| crystal | space group | functional | result |
|---|---|---|---|
| Na2CrAs | Cmcm | r²SCANh | energy gap at the r²SCANh level 0.94 eV; r²SCANh direct–fundamental gap difference 0.46 eV |
| HfRuP | P-62m | r2SCAN | E_f -1.14 eV per atom |